Computed values

the reaction Sc(Me-amd)Cp2* → Sc(cyclo[CCHCHCHCH])(Me-amd)(Cp)* + H* on Al/Sc-terminated Al3Sc(111) precovered with 6.9 H per nm² (2.03 nm² cell, Me-amd: N,N'-dimethylacetamidinate) was studied in RPBE//rev-vdW-DF2 (remark: the surface itself rearranges; the search may have missed a lower arrangement of the layer), where its transition-state energy relative to the gas-phase reactant equals 1.86 eV.
The reaction Br* + H* → HBr(g) (recombinative desorption) at the two atoms of one dimer (Ge-Br and Ge-H) on otherwise Cl-terminated Ge(001)-(2×1) (2.56 nm² surface cell) was studied in RPBE//r2SCAN+rVV10 (remark: r2SCAN+rVV10 missed its lab check on barriers), where its activation barrier equals 1.29 eV, its reverse barrier from the adsorbed products equals 0.09 eV and its overall kinetic barrier for reaction and desorption (largest cumulative climb between any state and a later one) equals 1.32 eV.
Interstitial Pd in GaAlSb2 in P-4m2 (an ordered alloy) was studied in DD-RSH-CAM, where its dNN(Pd–Al) at q = 0 equals 2.53 angstrom.
Within RPBE at r2SCAN's lattice, As on Si's site next to S on Si's site in diamond cubic Si in Fd-3m (charge 0, Cs but nearly C3v symmetry) is found to have a S–Si separation averaged over 3 neighbours of the defect's sulfur atom (64-site supercell, single-k-point sampling) of 2.302 angstrom.